Pb₆S₅Te [C2/m, monoclinic] was studied in PBEsol, where its shear modulus (VRH average) equals 29.49 GPa, its VRH Young's modulus equals 75.17 GPa, its Poisson's ratio (Voigt–Reuss–Hill average) equals 0.275, its isotropic aggregate VP equals 3.475 km/s and its polycrystalline shear wave velocity equals 1.937 km/s. Ag₂Al₂STeSe₂ [C2, monoclinic] was studied in TASK, where its orientationally averaged effective hole mass (harmonic average) equals 0.580 mₑ. Within HSE06, Mg4ZnSe5 [R3m] (-1.5% uniaxial strain along [1-100]) is found to have a calculated minimum vertical band gap of 2.944 eV, a strain energy Es of 0.962 meV per atom and a uniaxial stress σ (positive in tension) of -0.787 GPa. KHCl₂ [I4/mcm, tetragonal] was studied in PBEsol, where its C33 equals 21.36 GPa, its C44 equals 6.28 GPa, its Poisson's ratio (Voigt–Reuss–Hill average) equals 0.267, its isotropic aggregate VP equals 3.655 km/s, its polycrystalline shear wave velocity equals 2.059 km/s and its θD^el equals 239.5 K. Cd₄Zn₄S₇Se [P3m1, trigonal] was studied in r2SCAN+D4+SOC, where its V/N equals 22 Å^3/atom. Within TASK, AlInSi₂O₇ [C2, monoclinic] (remark: doubtful) is found to have an orientationally averaged effective hole mass (harmonic average) of 1.778 mₑ. ZrGa₂Si [P4/mmm, tetragonal] was studied in LDA, where its lowest zone-center optical phonon frequency (negative if imaginary) equals -139.0 cm-1. Within PBEsol, TiPtSi [P-62m, hexagonal] is found to have a V/N of 15 Å^3/atom. Sn₃Te₂I₂ [C2/m, monoclinic] was studied in HSE06, where its V/N equals 39 Å^3/atom. Within QSGW, CsGeH₃ [R3m, rhombohedral] is found to have a calculated minimum vertical band gap of 3.546 eV. Within PBEsol, Mg3PtPd2 [P4/mmm] is found to have a V/N of 15 Å^3/atom. Within HSE06, Cs2SrMg2S4 [C2/m] (-0.8% biaxial strain in the (001) plane) is found to have a lattice parameter a of 16.23 Å, a b-axis length of 4.219 Å, a c-axis lattice parameter of 8.234 Å, a ρ of 3.303 g/cc, an avg. NN distance rNN of 2.733 Å and a minimum distance from S to its nearest neighbors of 2.382 Å.